Calculated properties

compound, system, theory, remark, net Pt growth per cycle (100 °C) [atoms/nm²], net Si growth per cycle (100 °C) [atoms/nm²]
"thermal ALD of PtSi on Si-terminated PtSi(011) (axes b < a < c) from Pt(CH3)3Cp, then SiH4", "doses: 10 Pa for 2 s then 100 Pa for 10 s, with 5 s purges", a mean-field microkinetic model on rev-vdW-DF2 (worse than guessing on published processes), "this model missed its lab check; the model has no sink for the precursor's carbon, so any that stays limits growth; saturation is unsure, as dense layers rebuild the surface; no growth of PtSi, with solid SiC favoured; that may be false, as this functional puts deposition too far uphill; not yet steady", 0.00, 0.00